Calculations on the gas-phase dissociative electron attachment e⁻ + tBuI → CH3CICH3 + CH3⁻ (parent molecule: tert-butyl iodide) with CCSD(T)//ωB97X-D3(BJ) (remark: not checked against measurements) yield a thermochemical threshold energy at 0 K of 3.66 eV.
Calculations on the gas-phase ion-pair formation e⁻ + AlCl2(OtBu) → AlCl2⁻ + OtBu⁺ (rearranged) + e⁻ with PBE0-D3(BJ)//ωB97X-D3(BJ) (remark: not checked against measurements) yield a thermochemical threshold energy at 0 K of 8.35 eV.
Calculations on the gas-phase ion-pair formation e⁻ + MgCl(OMe) → Mg(OMe)⁺ + Cl⁻ + e⁻ with ωB97M-V//ωB97X-D3(BJ) (remark: not checked against measurements) yield a thermochemical threshold energy at 0 K of 8.56 eV.
Calculations on the gas-phase ion-pair formation e⁻ + iPr-fmd → (CH3)2CHNCNCH(CH3)2⁺ + H⁻ + e⁻ (parent molecule: the neutral radical of the N,N'-diisopropylformamidinato ligand) with B2GP-PLYP-D3(BJ)//ωB97X-D3(BJ) (remark: not checked against measurements) yield a thermochemical threshold energy at 0 K of 9.09 eV.
With r2SCAN-D4//ωB97X-D3(BJ), we obtain for dissociative ionization of gaseous PH(SiH₃) by electron impact to give rearranged P(SiH₃)⁺, neutral H and 2 outgoing electrons (remark: not checked against measurements) a thermochemical threshold energy at 0 K of 11.31 eV.
With ωB97M-V//ωB97X-D3(BJ), we obtain for the gas-phase DEA channel Sb(SH) + e⁻ → Sb⁻ + SH (remark: not checked against measurements) a thermochemical threshold energy at 0 K of 1.32 eV.
Calculations on the process PN(g) + e⁻ → P⁺(g) + N(g) + 2e⁻ (parent molecule: phosphorus mononitride) with ωB97M-V//ωB97X-D3(BJ) (remark: not checked against measurements) yield a thermochemical threshold energy at 0 K of 16.53 eV.
Calculations on the gas-phase dissociative ionization e⁻ + Hf(EtCp)(NMe2)3 → Hf(NMe2)3 + EtCp⁺ + 2 e⁻ with ωB97M-V//ωB97X-D3(BJ) (remark: not checked against measurements; a ground state's spin is unsure) yield a thermochemical threshold energy at 0 K of 12.38 eV.
Calculations on dissociative electron capture by gaseous CH₂CN to give CHCN⁻ and atomic hydrogen (parent molecule: cyanomethyl radical) with r2SCAN-D4//ωB97X-D3(BJ) (remark: not checked against measurements) yield a thermochemical threshold energy at 0 K of 2.38 eV.
With ωB97M-V//ωB97X-D3(BJ), we obtain for the gas-phase ion-pair formation e⁻ + TiClI → TiCl⁺ + I⁻ + e⁻ (remark: not checked against measurements) a thermochemical threshold energy at 0 K of 7.51 eV.
Calculations on the gas-phase dissociative electron attachment e⁻ + In(hmds) → In⁻ + hmds (hmds: bis(trimethylsilyl)amido) with r2SCAN-D4//ωB97X-D3(BJ) (remark: not checked against measurements; an atom's spin-orbit lowering may be too small) yield a thermochemical threshold energy at 0 K of 2.90 eV.
With CCSD(T)//ωB97X-D3(BJ), we obtain for the gas-phase ion-pair formation e⁻ + AlEtCl → AlEt⁺ + Cl⁻ + e⁻ (remark: not checked against measurements) a thermochemical threshold energy at 0 K of 7.65 eV.
Calculations on the gas-phase dissociative electron attachment e⁻ + n-C3F7 → CF3CF2CF⁻ + F (parent molecule: heptafluoropropyl radical) with B2GP-PLYP-D3(BJ)//ωB97X-D3(BJ) (remark: not checked against measurements) yield a thermochemical threshold energy at 0 K of 2.75 eV.
With ωB97M-V//ωB97X-D3(BJ), we obtain for the gas-phase dissociative ionization e⁻ + TiHF3 → TiHF2⁺ + F + 2 e⁻ (remark: not checked against measurements) a thermochemical threshold energy at 0 K of 14.86 eV.
Calculations on the O⁺ + Cd + 2e⁻ channel in the electron ionization of gas-phase CdO with PBE0-D3(BJ)//ωB97X-D3(BJ) (remark: not checked against measurements; the neutral has a lower form) yield a thermochemical threshold energy at 0 K of 14.67 eV.
Calculations on the gas-phase ion-pair formation e⁻ + InMe(NHtBu) → InMe⁻ + NHtBu⁺ (rearranged) + e⁻ with r2SCAN-D4//ωB97X-D3(BJ) (remark: not checked against measurements) yield a thermochemical threshold energy at 0 K of 6.12 eV.
With ωB97M-V//ωB97X-D3(BJ), we obtain for the SiClBr₂ + I⁻ channel of DEA to gaseous SiClBr₂I (remark: not checked against measurements) a thermochemical threshold energy at 0 K of 0.06 eV.
Calculations on the gas-phase ion-pair formation e⁻ + InH(OtBu) → InH⁻ + OtBu⁺ (rearranged) + e⁻ with B2GP-PLYP-D3(BJ)//ωB97X-D3(BJ) (remark: not checked against measurements) yield a thermochemical threshold energy at 0 K of 7.57 eV.
Calculations on the gas-phase dissociative ionization e⁻ + InMe(NH2)2 → In(NH2)2⁺ + CH3 + 2 e⁻ with ωB97M-V//ωB97X-D3(BJ) (remark: not checked against measurements) yield a thermochemical threshold energy at 0 K of 9.42 eV.
With CCSD(T)//ωB97X-D3(BJ), we obtain for the reaction IrS₂(g) + e⁻ → IrS⁺(g) + S(g) + 2e⁻ (remark: not checked against measurements; a large triples correction) a thermochemical threshold energy at 0 K of 12.92 eV.
With PBE0-D3(BJ)//ωB97X-D3(BJ), we obtain for the gas-phase ion-pair formation e⁻ + SiH2(OMe2) → SiH(OMe2)⁺ + H⁻ + e⁻ (remark: not checked against measurements) a thermochemical threshold energy at 0 K of 8.62 eV.
With CCSD(T)//ωB97X-D3(BJ), we obtain for the gas-phase dissociative ionization e⁻ + GaMe2(nPr) → GaMe(nPr) + CH3⁺ + 2 e⁻ (remark: not checked against measurements) a thermochemical threshold energy at 0 K of 13.07 eV.
Calculations on dissociative electron capture by gaseous SbOBr₃ to give SbOBr₂⁻ and atomic bromine with ωB97M-V//ωB97X-D3(BJ) (remark: not checked against measurements) yield a thermochemical threshold energy at 0 K of -2.05 eV.
With ωB97M-V//ωB97X-D3(BJ), we obtain for the gas-phase dissociative ionization e⁻ + Se(NMe2)2 → Se(NMe2)⁺ + NMe2 + 2 e⁻ (remark: not checked against measurements) a thermochemical threshold energy at 0 K of 9.53 eV.
Calculations on the dipolar dissociation (DD) channel e⁻ + CH₂F₂ → F⁻ + [CH₂F]⁺ + e⁻ (gas phase) with PBE0-D3(BJ)//ωB97X-D3(BJ) (remark: not checked against measurements) yield a thermochemical threshold energy at 0 K of 10.91 eV.
With ωB97M-V//ωB97X-D3(BJ), we obtain for the gas-phase reaction e + AsO₂ → AsO + O⁺ + 2e (remark: not checked against measurements) a thermochemical threshold energy at 0 K of 17.30 eV.
With CCSD(T)//ωB97X-D3(BJ), we obtain for neutral loss of OH on electron ionization of gaseous Ga(OH)₂ (products: Ga(OH)⁺ + OH + 2 e⁻) (remark: not checked against measurements) a thermochemical threshold energy at 0 K of 11.81 eV.
With B2GP-PLYP-D3(BJ)//ωB97X-D3(BJ), we obtain for the reaction TaO₂I(g) + e⁻ → TaOI⁺(g) + O(g) + 2e⁻ (remark: not checked against measurements) a thermochemical threshold energy at 0 K of 14.70 eV.
With r2SCAN-D4//ωB97X-D3(BJ), we obtain for the gas-phase dissociative electron attachment e⁻ + InMe2(iPr) → InMe2⁻ + iPr (remark: not checked against measurements) a thermochemical threshold energy at 0 K of 0.78 eV.
With CCSD(T)//ωB97X-D3(BJ), we obtain for the gas-phase dissociative ionization e⁻ + SiMe2Cl2 → SiMeCl2 + CH3⁺ + 2 e⁻ (remark: not checked against measurements) a thermochemical threshold energy at 0 K of 13.80 eV.
With ωB97M-V//ωB97X-D3(BJ), we obtain for the gas-phase reaction e + Si(CF₃)Cl₂ → Si(CF₃)Cl + Cl⁺ + 2e (remark: not checked against measurements) a thermochemical threshold energy at 0 K of 16.10 eV.
With CCSD(T)//ωB97X-D3(BJ), we obtain for the gas-phase dissociative ionization e⁻ + pyrrolidine → NC4H8⁺ (rearranged) + H + 2 e⁻ a thermochemical threshold energy at 0 K of 9.09 eV.